Compound  Space group  Case  Functional  Remark  ²⁵Mg isotropic hyperfine coupling constant [MHz]  b(²⁵Mg) = (A∥ − a)/2 [MHz]
ordered Hf0.5Zr0.5O2  Pc  Sr_Hf–Mg_Hf, polar orthorhombic phase, Hf and Zr in alternate (001) planes, charge -1, spin 1/2, about C1 symmetry, nucleus: Mg with 7 O at 1.92 to 2.31 Å, part of the defect, 2.13 Å from the atom with the most spin  DD-PBE0 on HSE06 geometries  this charge is never the stable one; the isotropic part lacks core polarization  2.14  -0.25
4H-SiC  P63mc  Si_C–Mg_Si, 4H polytype, charge +3, spin 1/2, on the quasi-cubic site of C and the quasi-cubic site of Si, about Cs symmetry, nucleus: Mg with 3 C at 2.15 to 2.52 Å and 3 Si at 2.37 to 2.39 Å, part of the defect, 2.37 Å from the atom with the most spin  DD-PBE0 on HSE06 geometries  the isotropic part lacks core polarization  -4.38  -4.20
rocksalt MgO  -  Ti_Mg–Al_Mg, charge 0, spin 3/2, about C2v symmetry, nucleus: Mg with 6 O at 2.09 to 2.33 Å, 2.95 Å from the atom with the most spin, mean of 2 alike  DD-PBE0 on HSE06 geometries  the isotropic part lacks core polarization  -1.29  -0.28
cubic diamond (C)  -  H_i–Mg_C, charge 0, spin 1/2, about Cs symmetry, nucleus: Mg with 1 H at 1.56 Å and 10 C at 1.80 to 2.49 Å, part of the defect, 1.8 Å from the atom with the most spin  r²SCAN on HSE06 geometries  the isotropic part lacks core polarization  9.67  -6.81